{"compound": "Tm3Ni6Ge2", "space_group": "Im-3m", "method": "r2SCAN meta-GGA", "remark": "4f moments left out", "net magnetic moment μ [Bohr magnetons per atom]": 0.00}
{"compound": "LuPt2In", "space_group": "P63/mmc", "method": "r2SCAN meta-GGA", "net magnetic moment μ [Bohr magnetons per atom]": 0.00}